We ran DFT-r2SCAN on Mg on In's site in bixbyite In2O3 [Ia-3] (C2-symmetric In site, charge -1) and found that its off-center displacement of Mg is 0.01 angstrom. When Mg(Ga) in beta-Ga₂O₃ (octahedral Ga site, -1 charge state) is calculated with DFT-r2SCAN, the off-center displacement of Mg is 0.01 angstrom.